When one H2O molecule on free-standing monolayer h-BN with a 13-atom hole (the three rings about one B) whose 9 rim atoms each carry one H (at the transition state for passing through) is calculated with r²SCAN+rVV10, the distance of its centre of mass from the sheet's mid-plane is 0.62 Å, the lateral distance of its centre of mass from the defect's centre is 0.46 Å, the angle between the line from the molecule's O to the mean of its H and the normal that points away from the sheet is 64 degrees, the Bader charge of the molecule is 0.01 e, the shortest distance from the molecule's O to the sheet's H is 2.50 Å and the longest O-H bond length in the molecule is 0.966 Å.